Crystal & Symmetry & Case & Functional & Result & expt. \\
\hline
LuBa$_{2}$O$_{5}$ & P2 & - & r2SCAN meta-GGA & calculated density 6.40 g cm⁻³; ΔE vs. competing phases 78 meV/atom; energy of cohesion 5.49 eV per atom & - \\
Bi2O3 & P21/m & - & r2SCAN meta-GGA & calculated density 9.33 g cm⁻³; energy of cohesion 3.85 eV per atom & Bi2O3 (P21/c): cohesive energy = 1735.6 kJ/mol, or 3.5977 eV per atom (298.15 K, enthalpy of atomisation at 298 K); Bi2O3 (α (bismite), P21/c): density = 9.371 g/cm³ (298 K, X-ray density) \\
Ta$_{3}$SrO$_{4}$ & Cmmm & - & r2SCAN meta-GGA & calculated density 10.45 g cm⁻³; ΔE vs. competing phases 132 meV/atom; energy of cohesion 7.07 eV per atom; N(E$_{F}$) 0.28 per eV per atom & - \\
InTiIrO5 & Pmc21 & - & r2SCAN+U & calculated density 8.38 g cm⁻³; ΔE vs. competing phases 120 meV/atom & - \\
Ru3P4 & Pmn21 & - & r2SCAN+rVV10 & calculated density 7.28 g cm⁻³; ΔE vs. competing phases 49 meV/atom; energy of cohesion 5.51 eV per atom; N(E$_{F}$) 0.24 per eV per atom & - \\
SnSF$_{2}$ & P-1 & - & r2SCAN+rVV10 & calculated density 4.06 g cm⁻³; ΔE vs. competing phases 106 meV/atom; energy of cohesion 3.87 eV per atom & - \\
ZnSbCl$_{7}$ & C2/m & - & r2SCAN+rVV10 & calculated density 3.37 g cm⁻³; ΔE vs. competing phases 50 meV/atom; energy of cohesion 2.55 eV per atom & - \\
Ga$_{2}$Ti$_{2}$N & C2/m & - & r2SCAN meta-GGA & calculated density 6.07 g cm⁻³; ΔE vs. competing phases 144 meV/atom; energy of cohesion 4.91 eV per atom; N(E$_{F}$) 0.61 per eV per atom & - \\
RuFeO$_{4}$ & Cmmm & - & r2SCAN meta-GGA & calculated density 5.91 g cm⁻³; ΔE vs. competing phases -11 meV/atom; energy of cohesion 5.06 eV per atom & - \\
HgBaO$_{2}$ & I4/mcm & - & r2SCAN meta-GGA & calculated density 8.20 g cm⁻³; ΔE vs. competing phases 68 meV/atom; energy of cohesion 3.76 eV per atom & - \\
ZnSrO$_{2}$ & Cmcm & - & r2SCAN+U & calculated density 5.58 g cm⁻³ & - \\
L21 GaCrFe$_{2}$ & Fm-3m & - & DFT (PBEsol) & calculated density 8.78 g cm⁻³; ΔE vs. competing phases 35 meV/atom; N(E$_{F}$) 0.94 per eV per atom & - \\
AlC & R-3m & - & r2SCAN+rVV10 & calculated density 3.02 g cm⁻³; ΔE vs. competing phases 512 meV/atom; energy of cohesion 5.41 eV per atom & - \\
SnMg$_{4}$O$_{5}$ & P2$_{1}$/c & - & r2SCAN+rVV10 & calculated density 4.19 g cm⁻³; ΔE vs. competing phases 45 meV/atom; energy of cohesion 5.17 eV per atom & - \\
CoTi$_{2}$Zr & Cmcm & - & DFT (PBEsol) & calculated density 6.26 g cm⁻³; ΔE vs. competing phases 13 meV/atom; N(E$_{F}$) 1.24 per eV per atom & - \\
RbLiCoMnSe3 & C2/m & - & r2SCAN meta-GGA & calculated density 3.93 g cm⁻³; energy of cohesion 3.55 eV per atom & - \\
SnCa$_{2}$S$_{4}$ & I-4 & - & r2SCAN+rVV10 & calculated density 2.58 g cm⁻³; energy of cohesion 4.26 eV per atom & SnCa2S4 (orthorhombic, Pnma): density = 2.9256 g/cm³ (calculated from X-ray cell) \\
NbLaBaO$_{5}$ & P6$_{3}$/mmc & - & r2SCAN meta-GGA & calculated density 5.47 g cm⁻³; ΔE vs. competing phases 291 meV/atom; energy of cohesion 6.41 eV per atom & - \\
Lu$_{2}$O$_{3}$ & C2/m & - & r2SCAN meta-GGA & calculated density 8.79 g cm⁻³; energy of cohesion 7.06 eV per atom & Lu2O3 (Ia-3): density = 9.41 g/cm³ \\
Cs2Ag2HgAs2 & C2/m & - & r2SCAN meta-GGA & calculated density 4.91 g cm⁻³; ΔE vs. competing phases 5 meV/atom; energy of cohesion 2.28 eV per atom & - \\
Zr9C8Sb2 & R-3m & - & r2SCAN meta-GGA & calculated density 6.55 g cm⁻³; ΔE vs. competing phases 14 meV/atom; energy of cohesion 7.10 eV per atom; N(E$_{F}$) 0.21 per eV per atom & - \\
RhScSrS$_{4}$ & P2$_{1}$/m & without spin polarization & r2SCAN meta-GGA & calculated density 4.31 g cm⁻³; energy of cohesion 4.98 eV per atom & - \\
MgAu2S2 & P41212 & - & r2SCAN+rVV10 & calculated density 7.05 g cm⁻³; ΔE vs. competing phases 46 meV/atom; energy of cohesion 3.79 eV per atom & - \\
Nb$_{2}$ZrO$_{7}$ & P2$_{1}$2$_{1}$2$_{1}$ & - & r2SCAN+rVV10 & calculated density 6.35 g cm⁻³; ΔE vs. competing phases 6 meV/atom; energy of cohesion 7.13 eV per atom & - \\